Calculated properties

Nb₁₀CoRh [C2/m, monoclinic], (100)-plane biaxial strain: +3% by hybrid DFT (HSE06) → cell volume per atom 17 Å3/atom
MgPbSn2Te4 [P2/m], +4.5% biaxial strain in the (001) plane by hybrid DFT (HSE06) → computed Eg^dir 0.660 eV, ΔE vs. the undeformed cell 24.59 meV/atom, mean biaxial stress (tension positive) 2.699 GPa